reaction Ru(C6H6)(chd)* → Ru(cyclo[CH2CHCHCHCHCH])(C6H6)* + H* on Ru(10-15) precovered with 5.9 O per nm², 1.69 nm² cell, chd: 1,3-cyclohexadiene by harmonic transition-state theory on r2SCAN+rVV10//rev-vdW-DF2 (remark: the same calculation in rev-vdW-DF2 missed its lab check on clean surfaces' barriers; the barrier may be far too high, as the path may not begin at the reactant's lowest pose; the layer rearranges into a higher form than its reference, and a lower one may exist; the search may have missed a lower arrangement of the layer; the barrier may be too low, as DFT didn't follow the whole path; may be too fast, as any rise to the separated fragments isn't counted) -> log10 of the reaction probability per collision from the gas (300 °C, if the layer doesn't block it) 0.0
reaction HCOOH* → HCO* + OH* on Rh(111) precovered with 1.9 acac per nm², 1.57 nm² cell, acac: acetylacetonate by harmonic transition-state theory on RPBE//rev-vdW-DF2 (remark: any barrier to entering the layer is left out) -> log10 of the reaction probability per collision from the gas (300 °C, if the layer doesn't block it) -11.3
surface reaction MoO2F2_ads → MoO2F_ads + F_ads on Mo(110) with 10.7 × 10¹⁴ cm⁻² of preadsorbed CO, 1.12 nm² surface supercell by harmonic transition-state theory on r2SCAN+rVV10//rev-vdW-DF2 (remark: the same calculation in rev-vdW-DF2 missed its lab check on clean surfaces' barriers; the barrier may be too high, as the path starts above the reactants' lowest state; the layer rearranges into a higher form than its reference, and a lower one may exist; any barrier to entering the layer is left out; may be too fast, as any rise to the separated fragments isn't counted) -> log10 of the reaction probability per collision from the gas (300 °C, if the layer doesn't block it) 0.0